Computed values

At the r2SCAN+rVV10 level, a neutral Te-on-Se antisite defect in ordered GeS$_{0.25}$Se$_{0.25}$Te$_{0.5}$ in No. 6 (32-atom supercell, referenced to the pure elements) (remark: doubtful: it includes the strain energy of another functional's geometry) shows a formation enthalpy of 0.3 eV.
According to WC, a neutral v$_{O}$ center (next to 2 Nb and 1 V) in VNbO$_4$ in No. 14 (36-atom supercell, referenced to the pure elements) (remark: doubtful: it includes the strain energy of another functional's geometry) has a formation enthalpy of 6.0 eV.
At the DFT-PBEsol level, a neutral Zn vacancy (site 1 of 3) in Zn3TeO6 in R3 (40-atom cell, from the pure elements) shows a formation enthalpy of 5.6 eV.
According to PET-OMAD-S (machine-learned potential), a neutral V$_{N}$ center (next to 2 Al and 4 Sc) in ScAlN$_2$ in No. 12 (24-atom supercell, referenced to the pure elements) has a formation enthalpy of 3.8 eV.
At the PET-MAD-S 1.6+D3(BJ) (machine-learned potential) level, a neutral V$_{W}$ center in WMoSe$_3$Te in No. 156 (24-atom supercell, referenced to the pure elements) shows a formation enthalpy of 2.6 eV.
At the DFT-PBE level, a neutral Cl vacancy (2-fold site) in ZrCl4 in P2/c (30-atom cell, Zr-rich) (remark: doubtful: it includes the strain energy of another functional's geometry) shows a formation enthalpy of 1.2 eV.
According to PET-MAD-S 1.6 (machine-learned potential), a neutral Ta$_{Hf}$ center (site 2 of 2) in Hf$_2$TaS$_5$Se in No. 156 (36-atom supercell, referenced to the pure elements) (remark: doubtful: it includes the strain energy of another functional's geometry) has a formation enthalpy of 1.8 eV.
According to DFT-PBE, a neutral O$_{i}$ center in aluminum nitride (36-atom supercell, Al-rich conditions) has a formation enthalpy of 1.4 eV.
At the DFT (LDA) level, a neutral V$_{Zr}$ center (site 3 of 3) in Zr$_4$CN$_3$ in No. 123 (referenced to the elemental phases, 32 atoms per supercell, biaxial ε$_∥$ = +2.4% in (001)) (remark: doubtful) shows a formation enthalpy of 5.5 eV.
According to PBE+D3(BJ), a neutral Se$_{Te}$ center in Hf$_2$SSe$_2$Te in No. 156 (24-atom supercell, referenced to the pure elements) has a formation enthalpy of -0.8 eV.
According to revPBE, a neutral O$_{i}$ center in Ba$_2$BiTaO$_6$ in No. 6 (30-atom supercell, referenced to the pure elements) (remark: doubtful: it includes the strain energy of another functional's geometry) has a formation enthalpy of -0.4 eV.
At the DFT-PBEsol level, a neutral Zr vacancy in ZrTaC2 in R-3m (28-atom cell, from the pure elements) shows a formation enthalpy of 6.7 eV.
According to DFT-PBEsol, a neutral Sc$_{In}$ center in ScInO$_3$ in No. 194 (30-atom supercell, referenced to the pure elements) (remark: doubtful: it includes the strain energy of another functional's geometry) has a formation enthalpy of -4.6 eV.
At the PET-MAD-S 1.6 (machine-learned potential) level, a neutral V$_{Cu}$ center (7-fold site) in Cu$_3$Se$_2$ in No. 8 (30-atom supercell, Cu-rich conditions) shows a formation enthalpy of 0.6 eV.
At the DFT-PBE level, a neutral Li vacancy in Li2ZrN2 in P-3m1 (45-atom cell, from the pure elements) shows a formation enthalpy of 2.2 eV.
According to DFT-r2SCAN, a neutral H$_{i}$ center in lithium fluoride in No. 139 (+0.5% biaxial (001) strain, 32-atom supercell, F-rich conditions) (remark: doubtful: it includes the strain energy of another functional's geometry) has a formation enthalpy of 3.6 eV.
According to PBE+D3, a neutral V$_{N}$ center (site 2 of 2) in beta-germanium(IV) nitride (28-atom supercell, Ge-rich conditions) (remark: doubtful: it includes the strain energy of another functional's geometry) has a formation enthalpy of 2.2 eV.
According to DFT-PBE, a neutral O$_{i}$ center in PtPdSi in No. 119 (referenced to the elemental phases, 24 atoms per supercell, biaxial ε$_∥$ = +3% in (001)) (remark: doubtful: it includes the strain energy of another functional's geometry) has a formation enthalpy of 0.8 eV.
According to MACE-MPA-0 (machine-learned potential), a neutral V$_{O}$ center (site 4 of 4) in SnGe$_2$SiO$_8$ in No. 3 (24-atom supercell, referenced to the pure elements) has a formation enthalpy of 4.1 eV.
According to RPBE, a neutral Pt$_{Ge}$ center in Pt$_2$GeSi in No. 99 (32-atom supercell, referenced to the pure elements) (remark: doubtful: it includes the strain energy of another functional's geometry) has a formation enthalpy of 0.6 eV.
According to PET-OMat-S (machine-learned potential), a neutral V$_{O}$ center (4-fold site) in monoclinic hafnium dioxide (24-atom supercell, Hf-rich conditions) has a formation enthalpy of 1.0 eV.
According to PET-OMat-S+D3(BJ) (machine-learned potential), a neutral H$_{i}$ center in Mg$_2$ZnO$_3$ in No. 164 (in-plane biaxial strain of +3%, (0001) orientation (pseudocubic {111}), 24-atom simulation cell, elemental phases as reference) has a formation enthalpy of 2.7 eV.
At the DFT-PBEsol level, a neutral K$_{i}$ center in potassium pentafluoroaluminate in No. 123 (32-atom supercell, referenced to the pure elements) shows a formation enthalpy of 1.4 eV.
According to PET-OMat-S (machine-learned potential), a neutral Si$_{Ni}$ center in CoNiSi$_4$ in No. 166 (24-atom supercell, referenced to the pure elements) has a formation enthalpy of 3.2 eV.
According to DFT (LDA), a neutral Se vacancy (site 4 of 4) in W3MoSe8 in Pmm2 (24-atom cell, from the pure elements) (remark: doubtful: it includes the strain energy of another functional's geometry) has a formation enthalpy of 3.4 eV.
At the rev-vdW-DF2 level, a neutral Se$_{i}$ center in MoSeTe in No. 186 (24-atom supercell, referenced to the pure elements) shows a formation enthalpy of 3.2 eV.
According to PBE+D3(BJ), a neutral V$_{Hg}$ center in hexagonal mercury oxide in No. 152 (24-atom supercell, O-rich conditions) has a formation enthalpy of 2.4 eV.
According to SevenNet-l3i5 (machine-learned potential), a neutral V$_{Mg}$ center (next to 9 Mg and 3 Pb) in Mg$_5$Pb in No. 155 (24-atom supercell, Mg-rich conditions) has a formation enthalpy of 0.4 eV.
At the DFT-PBE level, a neutral V$_{W}$ center in C11b tungsten disilicide (27-atom supercell, W-rich conditions) (remark: doubtful: it includes the strain energy of another functional's geometry) shows a formation enthalpy of 3.1 eV.
According to DFT-PBEsol, a neutral Cd$_{Zn}$ center in MgCd$_2$ZnO$_4$ in No. 160 (32-atom supercell, referenced to the pure elements) has a formation enthalpy of 0.9 eV.
According to PET-OMat-S (machine-learned potential), a neutral Sn vacancy in a sheet of ZrSn2S6 (27-atom cell, from the pure elements) has a formation enthalpy of 2.9 eV.
According to PBE+D3(BJ), a neutral F$_{i}$ center in SnSSe in No. 156 (24-atom supercell, referenced to the pure elements) has a formation enthalpy of -1.4 eV.